Q: What does optB88-vdW give for PtPdIn (C2/m) (sheared by +5.4% between the [010] and [001] axes)?
A: The DOS within ~0.2 eV of E$_{F}$ is 0.333 states/eV per atom.

Task: estimate the WC result for NbRh3Ge2 (P4/mmm).
Answer: DOS within ~0.2 eV of E$_{F}$ 0.855 states/eV per atom

Task: estimate the LDA (VWN) result for ScZr$_{3}$ (Pmm2) (lattice parameters set to YZr$_{3}$ values) (remark: doubtful: the average over energy may be far from the value at the Fermi level itself, and can even change the other way).
Answer: DOS within ~0.2 eV of E$_{F}$ 1.048 states/eV per atom and average electron speed at the Fermi level 2.322 10⁵ m/s

Task: estimate the HSE06 result for CuHf$_{2}$Sb$_{3}$ (P-4m2).
Answer: DOS within ~0.2 eV of E$_{F}$ 0.304 states/eV per atom

Q: What does HSEsol give for PdNiAuSn (I-4m2)?
A: The DOS within ~0.2 eV of E$_{F}$ is 0.362 states/eV per atom and the average electron speed at the Fermi level is 9.737 10⁵ m/s.

Task: estimate the r2SCAN result for Hf$_{2}$Nb$_{5}$ (R-3m).
Answer: DOS within ~0.2 eV of E$_{F}$ 1.395 states/eV per atom

Q: What does r2SCAN give for ScHfTi2C4 (P2/m)?
A: The DOS within ~0.2 eV of E$_{F}$ is 0.274 states/eV per atom.

Task: estimate the HSE06 result for Ti$_{2}$NbSn (P4/mmm).
Answer: DOS within ~0.2 eV of E$_{F}$ 0.471 states/eV per atom and average electron speed at the Fermi level 4.868 10⁵ m/s

Q: What does BEEF-vdW give for RuSn$_{2}$ (I4/mcm) ((110) biaxial strain, ε$_{∥}$ = +2%, ε$_{⊥}$ = 0)?
A: The DOS within ~0.2 eV of E$_{F}$ is 0.730 states/eV per atom, the ΔE vs. the undeformed cell is 11.85 meV atom⁻¹ and the half-trace of the in-plane stress tensor (compression negative) is 4.482 GPa.

Q: What does r2SCAN give for Hf4ZnGa (I422)?
A: The DOS within ~0.2 eV of E$_{F}$ is 0.956 states/eV per atom, the intraband plasma frequency ω$_{p}$ (isotropic average) is 3.415 eV, the ab-plane unscreened plasma frequency is 2.614 eV, the ω$_{p}$ ∥ c is 4.618 eV, the directionally averaged resistivity–mean free path product is 14.34 10⁻¹⁶ Ω m² and the ρλ figure of merit for basal-plane transport is 20.87 10⁻¹⁶ Ω m².

Q: What does HSE06 give for LaPtGe$_{2}$Al (I4mm) (lattice parameters set to LaPtGe$_{2}$Si values)?
A: The DOS within ~0.2 eV of E$_{F}$ is 0.294 states/eV per atom.

Task: estimate the TM result for YOs$_{2}$Al$_{2}$B (P4/mmm).
Answer: DOS within ~0.2 eV of E$_{F}$ 0.375 states/eV per atom

Task: estimate the SG4 result for Mg4IrCuIn2 (P-6m2).
Answer: DOS within ~0.2 eV of E$_{F}$ 0.367 states/eV per atom

Q: What does HISS give for Pb2CaSbBr2Cl (P4/mmm)?
A: The DOS within ~0.2 eV of E$_{F}$ is 0.087 states/eV per atom, the arithmetic mean of the Voigt and Reuss shear moduli is 15.05 GPa, the E$_{VRH}$ is 39.37 GPa, the elastic stiffness coefficient c$_{11}$ is 74.53 GPa, the elastic stiffness coefficient c$_{12}$ is 17.62 GPa and the elastic stiffness coefficient c$_{13}$ is 12.14 GPa.

Q: What does LAK give for LiBaTlSb$_{2}$ (I-4m2)?
A: The DOS within ~0.2 eV of E$_{F}$ is 0.161 states/eV per atom.

Q: What does rVV10 give for InAl$_{3}$N$_{3}$Sb (P3m1)?
A: The DOS within ~0.2 eV of E$_{F}$ is 0.146 states/eV per atom.

Q: What does r2SCAN give for TaCoGe (P4/nmm) (-0.75% uniaxial deformation along [001])?
A: The DOS within ~0.2 eV of E$_{F}$ is 0.360 states/eV per atom, the ΔE vs. the undeformed cell is 0.744 meV atom⁻¹ and the uniaxial tensile stress (negative in compression) is -2.291 GPa.

Q: What does PBEsol give for L12 NbRu$_{3}$ ((111) biaxial strain, ε$_{∥}$ = -2.4%, ε$_{⊥}$ = 0)?
A: The DOS within ~0.2 eV of E$_{F}$ is 0.995 states/eV per atom, the average electron speed at the Fermi level is 5.286 10⁵ m/s, the ΔE vs. the undeformed cell is 39.99 meV atom⁻¹ and the half-trace of the in-plane stress tensor (compression negative) is -19.95 GPa.

Q: What does r2SCAN give for Ba$_{2}$PtZnN (P4/mmm)?
A: The DOS within ~0.2 eV of E$_{F}$ is 0.716 states/eV per atom.

Q: What does r2SCAN give for MgSn$_{3}$S$_{2}$Se$_{2}$ (R-3m)?
A: The DOS within ~0.2 eV of E$_{F}$ is 0.033 states/eV per atom.

Task: estimate the SOGGA result for Sn$_{5}$GeSi$_{3}$C (Cm) ((001) biaxial strain, ε$_{∥}$ = -4.5%, ε$_{⊥}$ = 0).
Answer: DOS within ~0.2 eV of E$_{F}$ 0.078 states/eV per atom, ΔE vs. the undeformed cell 54.23 meV atom⁻¹ and half-trace of the in-plane stress tensor (compression negative) -8.581 GPa

Q: What does rSCAN give for CaTi$_{2}$Ir$_{2}$ (I4/mmm)?
A: The DOS within ~0.2 eV of E$_{F}$ is 0.782 states/eV per atom.

Q: What does r2SCAN give for Ga4PN2Sb (R3m) (remark: doubtful: the cells may differ in a second way, such as a distortion that only some of them made, so their differences needn't come from the stated change)?
A: The DOS within ~0.2 eV of E$_{F}$ is 0.183 states/eV per atom.

Task: estimate the HSEsol result for Ga$_{4}$NSb$_{3}$ (Pmm2).
Answer: DOS within ~0.2 eV of E$_{F}$ 0.062 states/eV per atom

Q: What does r2SCAN give for Ta$_{2}$P$_{3}$ (P-6m2) (lattice parameters set to Mo$_{2}$P$_{3}$ values)?
A: The DOS within ~0.2 eV of E$_{F}$ is 0.576 states/eV per atom, the intraband plasma frequency ω$_{p}$ (isotropic average) is 3.439 eV, the ab-plane unscreened plasma frequency is 3.508 eV, the ω$_{p}$ ∥ c is 3.296 eV, the directionally averaged resistivity–mean free path product is 16.33 10⁻¹⁶ Ω m² and the ρλ figure of merit for basal-plane transport is 16.45 10⁻¹⁶ Ω m².

Q: What does r2SCAN+rVV10 give for CoFe$_{8}$ (I4/mmm)?
A: The DOS within ~0.2 eV of E$_{F}$ is 1.542 states/eV per atom.

Q: What does HSE06 give for W$_{2}$B (I4/mcm) (+1.5% uniaxial deformation along [100])?
A: The DOS within ~0.2 eV of E$_{F}$ is 0.431 states/eV per atom, the ΔE vs. the undeformed cell is 3.753 meV atom⁻¹ and the uniaxial tensile stress (negative in compression) is 6.703 GPa.

Task: estimate the PBEsol result for Hf2VMo2 (R-3m) (+3.6% uniaxial strain along [11-20], other dimensions held).
Answer: DOS within ~0.2 eV of E$_{F}$ 1.127 states/eV per atom, ΔE vs. the undeformed cell 13.90 meV atom⁻¹ and uniaxial tensile stress (negative in compression) 7.081 GPa

Q: What does optB88-vdW give for Sc$_{3}$NiZn$_{2}$ (P4/mmm)?
A: The DOS within ~0.2 eV of E$_{F}$ is 0.799 states/eV per atom.

Task: estimate the SCAN+rVV10 result for Ba$_{2}$RuRhGe$_{2}$ (P-4m2) (-1% uniaxial deformation along [100]).
Answer: DOS within ~0.2 eV of E$_{F}$ 0.565 states/eV per atom, ΔE vs. the undeformed cell 0.893 meV atom⁻¹ and uniaxial tensile stress (negative in compression) -1.153 GPa

Experiment gives MnSi (P213) an ordered moment of 0.4 μB (cubic B20, for Mn, helimagnetic ordered state).
Task: estimate the AM05 result for B20 MnSi (P2$_{1}$3).
Answer: DOS within ~0.2 eV of E$_{F}$ 0.734 states/eV per atom, electron spin polarization in an energy window around E$_{F}$ -39.20 % and largest single-site spin moment (m$_{max}$) 1.023 μ_B

Q: What does vdW-DF-C09 give for HfPdGeSi (Pmn2$_{1}$)?
A: The DOS within ~0.2 eV of E$_{F}$ is 0.382 states/eV per atom.